Calculated properties

Within r²SCAN, a (010)-oriented surface of orthorhombic Ba2Au2Sn in Immm (film thickness 9.6 Å) is found to have a mean distance to the nearest neighbour of 3.035 Å, a distance between the film's outermost nuclei of 9.179 Å and a shortest distance between two atoms of 2.804 Å.
Within GGA-PBEsol, a (100)-cut slab of FePd2Cu (thickness ≈ 8 Å, indexed as {110} in the underlying tetragonal cell, Ag substituted for the outermost Cu) is found to have a mean distance to the nearest neighbour of 2.558 Å, a height between the outermost atoms of 6.353 Å and a distance from a replaced site to the nearest atom of the rest of the film of 2.742 Å.
Within GGA-PBEsol, a (100)-oriented surface of monoclinic Sc2Cr2CSi2 in C2/m (film thickness 8.5 Å) is found to have a mean distance to the nearest neighbour of 2.137 Å, a distance between the film's outermost nuclei of 7.610 Å and a shortest distance between two atoms of 1.824 Å.
A (110)-oriented surface of cubic ScAuCuGa in F-43m (film thickness 4.5 Å) was studied in r²SCAN, where its mean distance to the nearest neighbour equals 2.638 Å, its distance between the film's outermost nuclei equals 2.406 Å and its shortest distance between two atoms equals 2.620 Å.
The (110) surface of AuSb in Fm-3m (6.0 Å film) was studied in r²SCAN, where its mean distance to the nearest neighbour equals 2.756 Å, its distance between the film's outermost nuclei equals 3.842 Å and its shortest distance between two atoms equals 2.727 Å.
Within r²SCAN, a (100)-oriented surface of CrB-type niobium monoboride (film thickness 4.9 Å) is found to have a mean distance to the nearest neighbour of 2.062 Å, a distance between the film's outermost nuclei of 3.123 Å and a shortest distance between two atoms of 1.765 Å.
Within GGA-PBEsol, a (110) film of ScPtAgZn (about 9 Å thick, with Cd for the outermost Ag) is found to have a mean distance to the nearest neighbour of 2.627 Å, a height between the outermost atoms of 8.586 Å and a distance from a replaced site to the nearest atom of the rest of the film of 2.752 Å.
The (100) surface of ScAu8Ag2 in C2/m (21.4 Å film) was studied in r²SCAN, where its mean distance to the nearest neighbour equals 2.854 Å, its distance between the film's outermost nuclei equals 20.54 Å and its shortest distance between two atoms equals 2.772 Å.
A (10-10)-oriented surface of wurtzite cadmium selenide in P63mc (film thickness 7.5 Å) was studied in r²SCAN, where its mean distance to the nearest neighbour equals 2.586 Å, its distance between the film's outermost nuclei equals 5.571 Å and its shortest distance between two atoms equals 2.545 Å.
Within r²SCAN, a (110)-oriented surface of tetragonal Mg4Ga2N in I41/amd (film thickness 4.5 Å) is found to have a mean distance to the nearest neighbour of 2.201 Å, a distance between the film's outermost nuclei of 3.658 Å and a shortest distance between two atoms of 1.984 Å.
The (100) surface of Rb2NaZrOF5 in I4mm (12.3 Å film) was studied in r²SCAN, where its mean distance to the nearest neighbour equals 2.229 Å, its distance between the film's outermost nuclei equals 11.76 Å and its shortest distance between two atoms equals 1.859 Å.
Within GGA-PBEsol, a (001)-cut slab of CaZnSn (slab thickness of about 8 Å, indexed in the ordered cell, Ca atoms nearest the surface replaced with Cd) is found to have a mean distance to the nearest neighbour of 2.729 Å, a height between the outermost atoms of 5.948 Å and a distance from a replaced site to the nearest atom of the rest of the film of 2.729 Å.
A (001)-oriented surface of orthorhombic V11Ru in Immm (film thickness 12.5 Å) was studied in r²SCAN, where its mean distance to the nearest neighbour equals 2.503 Å, its distance between the film's outermost nuclei equals 10.42 Å and its shortest distance between two atoms equals 2.457 Å.
Within r²SCAN, a (110)-oriented surface of orthorhombic palladium monosilicide (film thickness 7.3 Å) is found to have a mean distance to the nearest neighbour of 2.356 Å, a distance between the film's outermost nuclei of 6.382 Å and a shortest distance between two atoms of 2.282 Å.
A (010)-oriented surface of monoclinic LaCoC2 in Cc (film thickness 10.8 Å) was studied in r²SCAN, where its mean distance to the nearest neighbour equals 1.820 Å, its distance between the film's outermost nuclei equals 9.228 Å and its shortest distance between two atoms equals 1.339 Å.
A 2D slab of monoclinic PtNb2Te6 in C2/m (thickness of 2 layers) was studied in r²SCAN+rVV10, where its mean distance to the nearest neighbour equals 2.714 Å, its height between the outermost atoms equals 11.03 Å and its mean spacing of the layers equals 6.809 Å.